| compound | system | method | remark | binding energy (positive if bound) relative to interstitial H 6.3 Å into the Ge (Fermi level at the VBM of Ge) [eV] | binding energy (positive if bound) relative to interstitial H 6.3 Å into the Ge (Fermi level at mid-gap of Ge) [eV] | binding energy (positive if bound) relative to interstitial H 6.3 Å into the Ge (Fermi level at the CBM of Ge) [eV] |
|---|---|---|---|---|---|---|
| germanium dangling bond with three germanium neighbors after hydrogen addition, close to the interface of GeO2 with Ge(001) | in the germanium, 1.4 Å away from interface 2 | r2SCAN | one site in one model; a lower structure may be missing; not checked against measurements | 1.80 | 1.80 | 1.61 |